Computed values

| compound | space group | system | functional | result |
|---|---|---|---|---|
| AgCuF6 | P312 | +2.4% shear strain between [11-20] and [1-100] | PET-OMat-S (machine-learned potential) | lowest optical phonon at the zone centre (negative if imaginary) 126.8 cm⁻¹ |
| ScWF6 | Fm-3m | - | r²SCAN | lowest optical phonon at the zone centre (negative if imaginary) 50.28 cm⁻¹ |
| Al4Pt2RhAg | P4mm, tetragonal | - | GGA-PBEsol | lowest optical phonon at the zone centre (negative if imaginary) 57.09 cm⁻¹ |
| GaFe5 | C2/m, monoclinic | +1.6% uniaxial strain along [010] | GGA-PBEsol | lowest optical phonon at the zone centre (negative if imaginary) 128.3 cm⁻¹ |
| Ir2Sc3YMg4 | Amm2, orthorhombic | -1.5% biaxial strain in the (010) plane | PET-OMAD-S (machine-learned potential) | lowest optical phonon at the zone centre (negative if imaginary) 97.43 cm⁻¹ |
| SnSrS3 | Pnma, orthorhombic | - | r²SCAN | lowest optical phonon at the zone centre (negative if imaginary) 48.17 cm⁻¹ |
| AlPt3 | Fm-3m, cubic | on the lattice of Cu3Al | rev-vdW-DF2 | lowest optical phonon at the zone centre (negative if imaginary) 156.6 cm⁻¹ |
| GaAl2P3 | I-4m2 | at 1 GPa | r²SCAN | lowest optical phonon at the zone centre (negative if imaginary) 102.7 cm⁻¹; mean lattice thermal conductivity at 300 K 48.45 W/(m K); lattice thermal conductivity across the c axis at 300 K 54.48 W/(m K); mean lattice thermal conductivity at 300 K with a single isotope of each element 49.61 W/(m K) |
| SnInLa2 | P4/mmm, tetragonal | - | r²SCAN | lowest optical phonon at the zone centre (negative if imaginary) 65.13 cm⁻¹ |
| SnAlMn | Pnma, orthorhombic | +1.6% biaxial strain in the (001) plane, other dimensions held | HSE | lowest optical phonon at the zone centre (negative if imaginary) 90.70 cm⁻¹ |
| Hg3MgO4 | Cmmm, orthorhombic | - | PET-OMat-S (machine-learned potential) | lowest optical phonon at the zone centre (negative if imaginary) -211.7 cm⁻¹ |
| Zr3Mg | I4/mmm, tetragonal | -1.5% biaxial strain in the (001) plane | EAM (force field) | lowest optical phonon at the zone centre (negative if imaginary) 129.7 cm⁻¹ |
| InS | R-3m, rhombohedral | - | DFT-LDA | lowest optical phonon at the zone centre (negative if imaginary) 47.26 cm⁻¹ |
| Al3InAsSb3 | R3m, rhombohedral | - | DFT-LDA | lowest optical phonon at the zone centre (negative if imaginary) 38.54 cm⁻¹ |
| ZnHf | P4/nmm, tetragonal | - | SOGGA | lowest optical phonon at the zone centre (negative if imaginary) 100.7 cm⁻¹ |
| tetragonal PtS | - | - | GGA-PBEsol | lowest optical phonon at the zone centre (negative if imaginary) 107.6 cm⁻¹; mean lattice thermal conductivity at 300 K 60.03 W/(m K); lattice thermal conductivity across the c axis at 300 K 60.42 W/(m K); lattice thermal conductivity along the c axis at 300 K 59.26 W/(m K); mean lattice thermal conductivity at 300 K with a single isotope of each element 62.44 W/(m K) |